DFT results

At the r²SCAN+SOC level, Ru(CO)6(BF4)2 in I4/m shows a valence spin splitting of 0.00 meV, a valence spin splitting coefficient α of 0.00 eV Å, a conduction spin splitting of 0.00 meV and a conduction spin splitting coefficient α of 0.00 eV Å.